Computed values

the gas-phase dissociation TeO2Br⁻ → TeOBr + O⁻ / ωB97M-V//ωB97X-D3(BJ) (remark: not checked against measurements) / energy of dissociation at 0 K 5.27 eV
β-Si$_3$N$_4$(0001) functionalized with NH$_2$ at 6.0/nm² and NH at 6.0/nm², band of the antisymmetric N-H stretch of weakly hydrogen-bonded NH2 bonded to Si (3 modes per cell) at the reacting site before the step N-H* + HfCp(NMe2)3 → N-Hf(C5H5)(NMe2)2* + HNMe2, 1.5 nm² supercell / r2SCAN+rVV10 / mean bond length ⟨r⟩ of the stretching bonds 1.011 Å / bond-parallel Cartesian force constant k$_∥$ between the two bonded atoms 41.8 eV/Å² / HB length (H...N) 2.24 Å
the reaction CH2CC* → CH2C* + C* on Ru(0001) / rev-vdW-DF2 / d(C–C) at the saddle point for the bond being cleaved 2.02 Å / transition-state imaginary-mode wavenumber with immobile slab atoms, sign dropped 395 1/cm / total net Bader charge of the adsorbed species in the TS geometry -0.88 e / ΔZPE‡ (forward) -0.04 eV
HfO$_2$:(La,W) in the polar Pca2₁ phase, on 6.25% and 3.12% of cation sites respectively, zero stress, single Hf$_{29}$La$_2$WO$_{64}$ SQS, lowest-energy unconstrained switching path found, 32 f.u. reversed / DFT-r2SCAN (remark: not checked against measurements) / energy barrier for polarization reversal 37.5 meV per formula unit
In-Ga-Zn oxide (amorphous, 1:1:2 metal atomic ratio), Zn atom (bonded to 4 O; 2.82 Å from the defect) at interstitial H (charge -1; as a hydroxyl; nearest metals In at 2.5 Å, In at 2.6 Å, In at 2.8 Å, Zn at 2.8 Å and Ga at 3.0 Å) / DFT-r2SCAN (remark: not checked against measurements; a learned potential made the glass; metals trap two of the electrons, and in HSE06 such forms are almost never as stable as charge +1; includes a lasting rearrangement of the glass; without the cell's charged background, about 0.2 eV higher per unit of positive charge; with the core hole its sign may differ) / Zn 1s binding energy shift in the initial-state approximation, relative to the Zn mean in the pristine film -0.13 eV / Zn 1s BE shift (initial state only, same atom, defective minus pristine) -0.21 eV
pair of neutral Sc and Hg atoms in vacuum, lowest unrestricted SCF solution located / scalar-relativistic Hartree-Fock (remark: unlike r2SCAN's) / N↑ − N↓ at 0.3 Å separation 1 / N↑ − N↓ at 2.6 Å separation 1
proton bonded to O at the 180° domain wall on (100) in polar orthorhombic (Pca2₁) Hf$_{0.5}$Zr$_{0.5}$O$_2$, tetragonal pattern preserved, polar layers aligned, layered cation ordering along c, charge state +1, defect at (0.25, 0.75, 0.25) in the nonpolar parent cell, 3-fold coordinated O site, one defect per 51 Å² of wall area / HSE06 on r2SCAN+rVV10 geometries (remark: not checked against measurements; the fixed cell favours places midway through a step; uncorrected for its images' field, which can attract the wall) / defect–domain-wall binding energy (positive = attractive) 0.065 eV
reactant-side complex of the vapor-phase reaction between Mo(CO)₅ and C₆H₅OH that produces MoH(OC₆H₅)(CO)₅, singlet; second reactant: a molecular model of a phenolic hydroxyl; surface modeled: an oxidised carbon mask, or a resist / PW6B95-D3(BJ)//ωB97X-D3(BJ) (remark: not checked against measurements) / H$_{rel}$ (298 K, separated reactants as zero) -82.6 kJ mol⁻¹
TiN [Fm$\bar{3}$m], step edge parallel to [010] between (100) terraces, unreconstructed monatomic step, vicinal (201) surface, terrace width 4.2 Å, Ti atom with coordination number 4 (cutoff 2.53 Å) / DFT-PBEsol / displacement u$_⊥$ from the bulk lattice site (normal to the vicinal plane, positive outwards) -0.17 Å / mean bond strain with respect to the bulk crystal -3.9 % / centroid of the occupied d-projected DOS with respect to E$_F$ -3.33 eV
reaction Rh(CH2CHCH2)(CO)2(g) + 2 Al(CH3)2Cl(g) → RhAl(s) + Al(CH3)Cl2(g) + CH3CHCH2(g) + 3/2 C2H2(g) + 2 CO(g) + 5/2 H2(g) / ωB97M-V with measured sublimation enthalpies and rev-vdW-DF2's formation energy of the solid (remark: this method missed its lab check) / change in enthalpy on reaction, ΔH, at 298 K 2.08 eV
amorphous solid CaSi$_2$, melt-quench model, fixed atomic positions / r2SCAN + Kubo-Greenwood on PBEsol geometries (remark: this method missed its lab check on glasses; the cells have too few levels near the Fermi level for a sure extrapolation; the true value may be far higher, owing to localization; such Si-rich glasses come out far too low; functionals differ widely on it; a learned potential made the glass) / residual resistivity 889 μΩ-cm
Al$_{0.67}$Sc$_{0.33}$N (wurtzite), Lu content 12.5% of cation sites, σ = 0, single SQS configuration, Al$_{26}$Sc$_{16}$Lu$_6$N$_{48}$ / r2SCAN+rVV10 / average Born dynamical charge of Al transverse to the c axis 2.68 e / average Born effective charge of Al along the c axis 2.76 e / average Born dynamical charge of Sc transverse to the c axis 3.03 e / average Born effective charge of Sc along the c axis 3.32 e / average Born dynamical charge of Lu transverse to the c axis 2.85 e / average Born effective charge of Lu along the c axis 3.23 e
Ir(MeCp) adsorbed on Ir(111) precovered with 5.0 O per nm², 1.61 nm² surface supercell / optB88-vdW//rev-vdW-DF2 (remark: the same calculation in rev-vdW-DF2 missed its lab check on clean surfaces) / energy of formation from Ir(s), CH$_4$(g) and H$_2$(g) 5.27 eV
α-cristobalite SiO$_2$(101) slab with single (Q3) silanols at a coverage of 4.9 nm⁻², C atom (in C4H10AlO; bonded to 3 H and Al) of the adsorbed product of the step O-H* + AlMe2(OiPr) → O-AlMe(OiPr)* + CH4, areal coverage of 0.61 per square nanometer / HSE06 ΔSCF on r2SCAN+rVV10 geometries (remark: not checked against measurements; the product may have lower forms) / chemical shift of the carbon 1s binding energy relative to carbon bound to 3 H and Al in dimethylaluminium isopropoxide vapour -0.49 eV
In-Ga-Zn oxide (amorphous, 5:1:6 metal atomic ratio), 12 O atoms (those within 4 Å of the defect) at interstitial H (charge -1; as H on metal; nearest metals In at 1.9 Å, Zn at 1.9 Å, Zn at 3.0 Å, In at 3.1 Å and In at 3.3 Å) / DFT-r2SCAN (remark: not checked against measurements; a learned potential made the glass; usually not the lowest form at this charge; without the cell's charged background, about 0.2 eV higher per unit of positive charge) / average defect-induced change in the initial-state O 1s binding energy of the same atoms -0.05 eV
amorphous oxide of In and Zn in the atomic ratio 1:3, Zn atom (bonded to 4 O at 2.01 to 2.18 Å), no defects, quench #3 / DFT-r2SCAN (remark: such values missed their lab check; a learned potential made the glass) / C_Q(⁶⁷Zn) 49.0 MHz / EFG asymmetry parameter η 0.22